Simulation summary

When PdMnS<sub>2</sub>(11-20) surface (R-3m, #166) (4.7 Å film) is calculated with r2SCAN, the density of states within about 0.2 eV of the Fermi energy is 0.467 states/eV per atom, the near-E<sub>F</sub> spin polarization is 14.08 % and the maximum spin magnetic moment on a single atom is 4.021 μ_B.
When Ru2Rh3Pt2 (C2/m) is calculated with PBEsol, the bulk modulus B is 309 GPa.
When the (110) surface of Cr3Ru (P4/mmm) (6.0 Å film) is calculated with PBEsol (remark: doubtful), the net spin moment is 0.24 Bohr magnetons per atom.
We ran PBEsol on AgCo<sub>3</sub>Ir<sub>2</sub>(11-20) surface (P3m1, #156) (6.6 Å film) and found that its density of states within about 0.2 eV of the Fermi energy is 1.224 states/eV per atom, its near-E<sub>F</sub> spin polarization is -31.20 % and its maximum spin magnetic moment on a single atom is 1.928 μ_B.
When a neutral vacant antimony site (Va<sub>Sb</sub>) (next to 10 Ti) in AuTi<sub>10</sub>Sb<sub>5</sub> (C2, #5) (32-atom cell, from the pure elements) is calculated with r2SCAN, the formation enthalpy is 4.23 eV.
We ran r2SCAN on a neutral Zn-on-Te antisite in CaZnTeO5 (C2/c) (32-atom cell) and found that its average displacement of first-nearest-neighbor atoms away from the defect site is 0.061 Å and its largest host-atom relaxation distance is 0.300 Å.
When BiGdO<sub>4</sub>(001) surface (P2<sub>1</sub>/c, #14) (3.9 Å film) is calculated with HSE06, the E<sub>vac</sub> − E<sub>VBM</sub> is 7.39 eV.
When a neutral vacant phosphorus site (Va<sub>P</sub>) (3-fold site) in Zn<sub>2</sub>Cu<sub>2</sub>Ca<sub>3</sub>P<sub>4</sub> (P-3m1, #164) (33-atom cell, from the pure elements) is calculated with PET-MAD-S 1.6 (machine-learned potential), the formation enthalpy is 4.14 eV.
We ran GW (G0W0@r2SCAN) on Co substituting for Si (site 3 of 3) in HP2-SiS2 (P21/c) (1 in 12) and found that its calculated maximum bandgap in the neighbourhood of the Fermi energy is 1.741 eV and its calculated gap between the highest occupied and lowest unoccupied levels is 1.741 eV.
We ran PBEsol on ordered In<sub>0.5</sub>Al<sub>0.5</sub>Sb(010) surface (Cm, #8) (11.2 Å film) and found that its surface energy is 0.41 J/m2.
When a cobalt-on-platinum substitution (Co<sub>Pt</sub>) in PtPdGe (I-4m2, #119) (12.5% Co) is calculated with HSE06, the density of states within about 0.4 eV of the Fermi energy is 0.312 states/eV per atom.
We ran HSE06 on an yttrium-on-hafnium substitution (Y<sub>Hf</sub>) in HfCo<sub>2</sub>Si<sub>2</sub> (I4/mmm, #139) (1 in 5) and found that its density of states within about 0.4 eV of the Fermi energy is 0.281 states/eV per atom.
We ran r2SCAN on ordered Hf<sub>0.5</sub>Zr<sub>0.5</sub>Cu<sub>3</sub>(11-20) surface (R-3, #148) (7.4 Å film) and found that its density of states within about 0.2 eV of the Fermi energy is 0.478 states/eV per atom.
When Ga<sub>3</sub>N<sub>2</sub>P(11-20) surface (P3m1, #156) (8.5 Å film) is calculated with HSE12, the calculated direct band gap is 1.554 eV.
When a molybdenum-on-iron substitution (Mo<sub>Fe</sub>) in L12 GaFe<sub>3</sub> (1 in 24) is calculated with HSE06, the density of states within about 0.4 eV of the Fermi energy is 0.401 states/eV per atom, the near-E<sub>F</sub> spin polarization is -37.73 %, the total spin magnetic moment of the cell is 60.48 μ_B and the maximum spin magnetic moment on a single atom is 2.893 μ_B.
We ran PBEsol on a vanadium-on-tungsten substitution (site 2 of 3) in W<sub>3</sub>Ta<sub>3</sub>C<sub>2</sub>N<sub>4</sub> (P3m1, #156) (16.7% V) and found that its density of states within about 0.4 eV of the Fermi energy is 0.203 states/eV per atom.
When Ga<sub>4</sub>Ca(100) surface (I4/mmm, #139) (6.5 Å film) is calculated with PBEsol, the vacuum work function is 4.16 eV.
When Zn substituting for In in TiAuIn2 (P4/mmm) (1 in 16) is calculated with HSE06, the density of states within about 0.4 eV of the Fermi energy is 0.461 states/eV per atom.
When a neutral aluminum-on-ruthenium antisite (Al<sub>Ru</sub>) (next to 4 Al, 1 Nb and 3 Ti) in Al<sub>3</sub>Ru<sub>6</sub>NbTi<sub>2</sub> (P-3m1, #164) (36-atom cell, from the pure elements) is calculated with PBEsol, the formation enthalpy is 0.22 eV.
We ran SOGGA on NbTi2SiC4 (P3m1) and found that its density of states within about 0.4 eV of the Fermi energy is 0.333 states/eV per atom.
We ran r2SCAN on a neutral Zr-on-Sb antisite in Zr6IrSb2 (P31m) (27-atom cell) and found that its density of states within about 0.4 eV of the Fermi energy is 0.847 states/eV per atom.
We ran r2SCAN on a neutral vacant titanium site (Va<sub>Ti</sub>) (next to 4 Mo and 10 Ti) in MoTi<sub>4</sub> (P-1, #2) (30-atom cell, Ti-rich) and found that its formation enthalpy is 0.70 eV.
When a neutral vacant silicon site (Va<sub>Si</sub>) (7-fold site) in GaY<sub>3</sub>Si<sub>3</sub> (Imm2, #44) (35-atom cell, from the pure elements) is calculated with PBEsol, the formation enthalpy is 2.42 eV.
When ordered ReS₀.₅Te₁.₅ (P1̄, no. 2) is calculated with r2SCAN+D3(BJ), the orientationally averaged effective hole mass (harmonic average) is 0.546 m_e.
We ran HSE06 on SnRhSr(100) surface (P4/nmm, #129) (13.4 Å film) and found that its calculated band gap is 0.00 eV.
We ran HSE06 on LiNaRb<sub>2</sub>Te<sub>2</sub> (P-4m2, #115) and found that its conduction-band effective mass is 0.24 m_e.
When a (001) surface slab of FeF<sub>2</sub> (about 10 Å thick, with Cl for the outermost F) is calculated with LDA, the EA is 5.63 eV.
We ran r2SCAN on Ge substituting for Ga (5-fold site) in LaZnGa3 (I4mm) (1 in 15) and found that its density of states within about 0.4 eV of the Fermi energy is 0.260 states/eV per atom.
When Nb substituting for Sc in ScMn2Ga4 (I4/mmm) (1 in 4) is calculated with r2SCAN, the density of states within about 0.4 eV of the Fermi energy is 0.511 states/eV per atom, the near-E<sub>F</sub> spin polarization is -7.25 %, the total spin magnetic moment of the cell is 20.02 μ_B and the maximum spin magnetic moment on a single atom is 2.951 μ_B.
We ran r2SCAN on AgAu<sub>2</sub>RhSc<sub>4</sub>(10-10) surface (R-3m, #166) (5.4 Å film) and found that its density of states within about 0.2 eV of the Fermi energy is 0.834 states/eV per atom.
When CuAsSe2 (Pna21) is calculated with HSE06, the volume is 24.3 A^3/atom.
In the lab, undoped Al4C3 (R-3m) shows a band gap of 3.0 eV (approximate value). When a fluorine-on-carbon substitution (F<sub>C</sub>) (6-fold site) in rhombohedral Al<sub>4</sub>C<sub>3</sub> (1 in 21) is calculated with r2SCAN+D3(BJ)-ATM, the calculated maximum bandgap in the neighbourhood of the Fermi energy is 1.617 eV and the calculated gap between the highest occupied and lowest unoccupied levels is 0.000 eV.